Calculated properties

[r²SCAN+rVV10] vacuum-separated Hf₀.₅Zr₀.₅O₂ (100) slab containing 12 cation planes and constructed from the antipolar orthorhombic structure (space group Pbca), hkl relative to a 10.0 Å × 5.2 Å × 5.1 Å cell, alternating Hf and Zr cation planes, unpassivated (remark: not checked against measurements): mean surface M–(μ_2-O) bond distance = 1.98 Å, average Bader charge on surface O atoms bonded to 2 cations = -1.23 e, mean surface M–(μ_4-O) bond distance = 2.22 Å, average Bader charge on surface O atoms bonded to 4 cations = -1.37 e
[r²SCAN+rVV10] isolated slab with 5 metal-atom layers built from bulk ferroelectric Pca21 ZrO₂ in the (111) orientation, polar axis c, in-plane lattice relaxed, with areas as cut, with 1 × (OH⁻ added on the positive face and H⁺ added on the negative face) per 46 Å² cell (remark: not checked against measurements): average M–O_2c bond length on the negative polar face = 1.99 Å, Bader charge averaged over O atoms bound to 2 cations on the face with negative polarization charge = -1.27 e, average M–O_3c bond length on the negative polar face = 2.14 Å, Bader charge averaged over O atoms bound to 3 cations on the face with negative polarization charge = -1.33 e, average M–O_4c bond length on the negative polar face = 2.18 Å, Bader charge averaged over O atoms bound to 4 cations on the face with negative polarization charge = -1.34 e
[r²SCAN+rVV10] isolated slab with 6 metal-atom layers built from bulk ferroelectric Pca21 HfO₂ in the (010) orientation, polar c axis, coverage of 1 H₂O per 26 Å² on each face (remark: not checked against measurements): mean surface M–(μ_2-O) bond distance = 1.97 Å, average Bader charge on surface O atoms bonded to 2 cations = -1.22 e, mean surface M–(μ_4-O) bond distance = 2.19 Å, average Bader charge on surface O atoms bonded to 4 cations = -1.36 e, mean metal–ligand bond length of surface OH species attached to 1 metal centre = 2.03 Å, avg. OH Bader charge (at the surface, bound to 1 cation) = -0.66 e